Simulation summary

Hg₂MgCd₅Te₈ in Pm, no. 6 | HSE06 | calculated Eg: 1.11 eV
CaMnIn4Se8 in R3m, Ga substituting for In (6-fold site), 1 in 8 | HSE06 (remark: doubtful: the k-mesh, or the interpolation on it, may be too coarse) | net spin magnetisation per cell: 9.969 μ_B
Ti5Si3 in P63/mcm, Cu substituting for Si, 16.7% Cu | WC | near-Fermi-level density of states (DOS, window half-width ≈ 0.4 eV): 0.850 states/eV per atom
BaSrGe₂ in Pmc2₁, no. 26 | PBEsol | near-Fermi-level density of states (DOS, window half-width ≈ 0.4 eV): 0.450 states/eV per atom